Computed values

According to DFT-r2SCAN, AgInTeS4 (#74) has a modulus of rigidity (G) of 19.4 GPa, a Young modulus of 52.9 GPa, a Poisson's ratio of 0.36, a ρ of 4.79 g/cm³, a bulk modulus of 64.6 GPa and a universal anisotropy of 0.81.

According to DFT-r2SCAN, Nb4W3Rh (#47) has a modulus of rigidity (G) of 89.3 GPa, a Young modulus of 238 GPa, a Poisson's ratio of 0.33, a ρ of 12.8 g/cm³, a bulk modulus of 240 GPa and a universal anisotropy of 0.21.

According to DFT-r2SCAN, Ti4Zn3Ga (#47) has a modulus of rigidity (G) of 68.4 GPa, a Young modulus of 172 GPa, a Poisson's ratio of 0.26, a ρ of 6.15 g/cm³, a bulk modulus of 117 GPa and a universal anisotropy of 1.3.

According to DFT-r2SCAN, MgZr4In (#65) has a modulus of rigidity (G) of 31.6 GPa, a Young modulus of 84.0 GPa, a Poisson's ratio of 0.33, a ρ of 6.16 g/cm³, a bulk modulus of 81.1 GPa and a universal anisotropy of 4.9.

According to DFT-r2SCAN, TiPdIn2 (#123) has a modulus of rigidity (G) of 47.6 GPa, a Young modulus of 125 GPa, a Poisson's ratio of 0.31, a ρ of 8.71 g/cm³, a bulk modulus of 109 GPa and a universal anisotropy of 1.5.

At the DFT-r2SCAN level, TiNb3Sn2B2 (P3m1) shows a modulus of rigidity (G) of 87.8 GPa, a Young modulus of 221 GPa, a Poisson's ratio of 0.26, a ρ of 7.48 g/cm³, a bulk modulus of 151 GPa and a universal anisotropy of 0.25.

At the DFT-r2SCAN level, RuIr3Ga4 (#47) shows a modulus of rigidity (G) of 98.9 GPa, a Young modulus of 261 GPa, a Poisson's ratio of 0.32, a ρ of 14.5 g/cm³, a bulk modulus of 243 GPa and a universal anisotropy of 0.06.

At the DFT-r2SCAN level, VB (#141) shows a modulus of rigidity (G) of 245 GPa, a Young modulus of 573 GPa, a Poisson's ratio of 0.17, a ρ of 5.72 g/cm³, a bulk modulus of 289 GPa and a universal anisotropy of 0.08. In the lab, VB (Cmcm) shows a density of 5.6 g/cm³ (specific gravity).

According to DFT-r2SCAN, EuIr4In2Ge4 (#121) has a modulus of rigidity (G) of 82.3 GPa, a Young modulus of 208 GPa, a Poisson's ratio of 0.27, a ρ of 11.4 g/cm³, a bulk modulus of 149 GPa and a universal anisotropy of 0.24.

According to DFT-r2SCAN, Y2ZnPtO6 (#14) has a modulus of rigidity (G) of 63.7 GPa, a Young modulus of 171 GPa, a Poisson's ratio of 0.35, a ρ of 7.66 g/cm³, a bulk modulus of 183 GPa and a universal anisotropy of 0.36.

At the DFT-r2SCAN level, Ba3Lu2O6 (#139) shows a modulus of rigidity (G) of 42.4 GPa, a Young modulus of 111 GPa, a Poisson's ratio of 0.31, a ρ of 7.20 g/cm³, a bulk modulus of 96.2 GPa and a universal anisotropy of 0.58.

At the DFT-r2SCAN level, Y2Au3Zn4Al (#115) shows a modulus of rigidity (G) of 22.2 GPa, a Young modulus of 62.2 GPa, a Poisson's ratio of 0.40, a ρ of 9.31 g/cm³, a bulk modulus of 99.3 GPa and a universal anisotropy of 3.8.

According to DFT-r2SCAN, Pd5Al6 (#71) has a modulus of rigidity (G) of 61.5 GPa, a Young modulus of 163 GPa, a Poisson's ratio of 0.32, a ρ of 7.01 g/cm³, a bulk modulus of 151 GPa and a universal anisotropy of 0.72.

According to r2SCAN+rVV10, Sr2ZnBiAs (#36) has a modulus of rigidity (G) of 26.6 GPa, a Young modulus of 64.8 GPa, a Poisson's ratio of 0.22, a ρ of 5.71 g/cm³, a bulk modulus of 36.9 GPa and a universal anisotropy of 0.23.

According to DFT-r2SCAN, Sc2InS (R3m) has a modulus of rigidity (G) of 47.9 GPa, a Young modulus of 120 GPa, a Poisson's ratio of 0.25, a ρ of 4.68 g/cm³, a bulk modulus of 79.2 GPa and a universal anisotropy of 0.10.

At the DFT-r2SCAN level, YNi2In (#51) shows a modulus of rigidity (G) of 47.4 GPa, a Young modulus of 122 GPa, a Poisson's ratio of 0.29, a ρ of 7.56 g/cm³, a bulk modulus of 98.1 GPa and a universal anisotropy of 1.1.